Calculated properties

When polar orthorhombic (Pca21) Hf0.5Zr0.5O2 with Ta on 6.25% of the cation sites and N on 3.12% of the anion sites (stress-free, one quasi-random Hf15Zr15Ta2O62N2 cell) is calculated with PBEsol (remark: not checked against measurements), the bulk modulus (Voigt–Reuss–Hill average) is 217 GPa and the Hill-averaged shear modulus is 109 GPa.

When HfO2 (polar orthorhombic, Pca2_1) co-doped with La on 3.12% and Sc on 3.12% of cation sites, with charge-compensating vacancies on 1.56% of the O sublattice (σ = 0, single SQS configuration, Hf30LaScO63) is calculated with r²SCAN+rVV10 (remark: not checked against measurements), the bulk modulus (Voigt–Reuss–Hill average) is 215 GPa and the Hill-averaged shear modulus is 112 GPa.